Calculated properties

At the r2SCAN+SOC level, the Pb3SnS4 (010) surface (C2/m) (film thickness 4.1 Å) (remark: doubtful: it includes the strain energy of another functional's geometry) shows a surface energy of 0.15 J/m2.